{"compound": "InSbS₃", "space_group": "Pnma, #62", "system": "sulfur vacancy diffusion, ion charge: -2, path: the easiest", "method": "r²SCAN+rVV10 on a learned potential's paths", "migration barrier [eV]": 0.88}
{"compound": "β-silicon nitride", "system": "tin diffusing interstitially, neutral", "method": "RPA+ on HSE06's orbitals", "remark": "this method missed its lab check", "migration barrier (along [0 0 1]) [eV]": 0.10}
{"compound": "hexagonal lanthana", "system": "diffusion of oxygen-site nitrogen via oxygen vacancies, +1 charge state", "method": "HSE06", "remark": "this method missed its lab check", "migration barrier (within the (0 0 1) plane) [eV]": 0.64}
{"compound": "anatase titanium dioxide", "system": "ruthenium diffusing interstitially, +4 charge state, unpaired electrons: 2", "method": "r2SCAN", "migration barrier (in all three dimensions) [eV]": 1.43}